First-principles data

Within DFT-PBEsol, InSb (No. 53) (+3% strain along [001], no Poisson relaxation) is found to have an electronic density of states near the Fermi level (within about 0.4 eV) of 0.539 states/eV per atom and an applied uniaxial stress (σ > 0 for tension) of 2.709 GPa.
TiSn3S4Se4 (No. 6) (uniaxially strained by -3% along [010]) was studied in r2SCAN+rVV10, where its electronic density of states near the Fermi level (within about 0.4 eV) equals 0.152 states/eV per atom, its strain energy Es equals 6.840 meV atom⁻¹ and its applied uniaxial stress (σ > 0 for tension) equals -3.021 GPa.